{"compound": "Mg5Zn2O7", "space_group": "Immm", "method": "DFT-LDA", "remark": "doubtful: it includes the strain energy of another functional's geometry", "E_f [eV/atom]": -2.48}
{"compound": "orthorhombic Zr4Sn", "space_group": "No. 74", "method": "DFT-LDA", "remark": "doubtful: it includes the strain energy of another functional's geometry", "E_f [eV/atom]": -0.25}